Calculated properties

crystal; space group; case; functional; remark; result; measured
OSiSr3; Imma; -; HSE; -; electron band mass 0.14 m₀; -
LaRu2Al2; I4/mmm; on the lattice of LaRu2Ga2; HSE; -; calculated band gap 0.00 eV; -
CNNb2Ta2; Pm; -; PET-OMAD-S (machine-learned potential); -; V/N 13.5 Å3/atom; -
CsH6IrSr; F-43m; -; GGA-PBEsol; without LO-TO splitting; highest Γ-point phonon frequency 1992 cm^-1; -
Cl2Cu2I2Zn; Cmm2; -; r²SCAN; -; ε(0) 6.6; -
ordered In0.5Ga0.5As0.25P0.75; R3m; -; HSE; -; mixing energy relative to InGaP2 and InGaAs2 in the R-3m structure 1.422 meV atom⁻¹; -
Mg2Hg5S7; R3m; -; r²SCAN+rVV10+SOC; -; electron band mass 0.07 m₀; -
InB3N2As2; P3m1; -; GGA-PBEsol; -; N(E) within ~0.2 eV of EF 0.073 states/eV per atom; -
Rh3Ti2Y; P4/mmm; -; GGA-PBEsol; doubtful; N(E) within ~0.2 eV of EF 0.747 states/eV per atom; -
Co2MgTa; P4/mmm; -; HSE; doubtful; frequency of the lowest Γ-point optical mode (negative values denote imaginary frequencies) 162.3 cm^-1; -
In2N3Sc; P-3m1; -1.5% biaxial strain in the (0001) plane; QSGW; -; calculated band gap 2.50 eV; -
InSnY2; Amm2; -; LDA; -; "N(E) within ~0.2 eV of EF 0.736 states/eV per atom; average Fermi velocity 3.537 10⁵ m/s"; -
ordered MgTe0.25Se0.75; Pm-3m; -; r²SCAN; -; "theoretical density 4.348 g/cm³; mean nearest-neighbour (NN) spacing 2.804 Å; cell length a 5.608 Å; mean Se–neighbor distance (6 nearest neighbors) 2.804 Å; mean Te–neighbor distance (6 nearest neighbors) 2.804 Å"; -
CoMnNi10; C2/m; -; PET-OMat-S (machine-learned potential); -; B0 185 GPa; -
Ge2Si; P3m1; -0.75% biaxial strain in the (0001) plane; r²SCAN; -; V/N 21.5 Å3/atom; -
Al3Cu2Ir2Pt; Cmm2; -; HSE12s; doubtful: the k-mesh, or the interpolation on it, may be too coarse; N(E) within ~0.2 eV of EF 0.277 states/eV per atom; -
Ga6InP7; R3m; at 2 GPa; r²SCAN; without LO-TO splitting; highest Γ-point phonon frequency 403 cm^-1; -
FrLuS2; P6_3/mmc; -; GGA-PBEsol; -; calculated band gap 1.79 eV; -
MgZr2Ti; P4/mmm; -; r²SCAN; -; "phonon-limited in-plane resistivity ρab at 300 K 41.39 μΩ-cm; phonon contribution to the c-axis resistivity at 300 K 67.67 μΩ-cm; electron-phonon coupling parameter 0.621; electron mean free path at 300 K 3.934 nm"; -
hexagonal CdSe; -; -; HSE; -; calculated band gap 1.58 eV; band gap = 1.7 eV (bulk)
GaVZr; I4/mmm; on the lattice of ZrVSn; r²SCAN; without LO-TO splitting; highest Γ-point phonon frequency 210 cm^-1; -
RhSi2; I4/mcm; -; LDA; -; V/N 13.7 Å3/atom; -
C2HgN2; I-42d; at 1.5 GPa; HSE06+D3(BJ); -; frequency of the lowest Γ-point optical mode (negative values denote imaginary frequencies) 40.32 cm^-1; -
ordered Ga0.75Al0.25P0.25As0.75; R3m; +1.2% biaxial strain in the (11-20) plane; GGA-PBEsol; -; frequency of the lowest Γ-point optical mode (negative values denote imaginary frequencies) 49.91 cm^-1; -